formula; space group; system; functional; transition level above valence band (+1/0) [eV]; transition level below conduction band (+1/0) [eV]; transition level above valence band (0/-1) [eV]; transition level below conduction band (0/-1) [eV]
marcasite iron(II) disulfide; Pnnm, no. 58; Br_S center; r²SCAN with HSE06 band edges; 1.32; 0.92; 1.82; 0.42